Computed values

CdZrO3 (cadmium zirconate) in R-3, fixed NiZrO3 cell | HSE06 hybrid DFT | calculated Eg^dir 5.703 eV